Within DFT-r2SCAN, a neutral Li-on-Ru antisite (LiRu) in LiCa2RuO6 in P21/c, No. 14 (40-site supercell) is found to have a highest spin magnetic moment among all atomic sites of 0.678 μB.